Computed values

formula & symmetry & case & functional & remark & surface energy [J/m²] & measured \\
\hline
(011) kappa-Al2O3 surface & - & - & DFT (r2SCAN) & may be polar & 1.56 & Al2O3 (phase not stated): mean surface energy 0.905 J/m² (face) \\
(101) Cd2Nb2O7 surface & I-42d & - & DFT (r2SCAN) & - & 1.70 & - \\
(10-10) Bi3OTe3 surface & P6_3/m & - & r²SCAN+rVV10 & - & 0.41 & - \\
(001) Ti6Re2Os3Hg5 surface & P4/mmm & - & r²SCAN+rVV10 & - & 0.50 & - \\
(10-13) rocksaline MgMoN2 surface & - & - & r²SCAN+rVV10 & - & 3.07 & - \\
(0001) hexagonal Laves phase Mn2Co3Ge surface & - & - & DFT (r2SCAN) & - & 1.78 & - \\
Be27S26 & F-43m & (110) surface & DFT (r2SCAN) & - & 0.68 & - \\
(100) Ca2Lu3GaSi2O12 surface & I4_1/acd & - & DFT (r2SCAN) & may be polar & 1.73 & - \\
MnClF & Pmmn & (001) surface & r²SCAN+rVV10 & - & 0.11 & - \\
(100) Zn23SnTe24 surface & P-4m2 & - & r²SCAN+rVV10 & - & 0.36 & - \\
(110) Na2BaGeTe4 surface & I-42m & - & r²SCAN+rVV10 & - & 0.35 & - \\
(11-21) ZnTa2O6 surface & P321 & - & DFT (r2SCAN) & - & 1.01 & - \\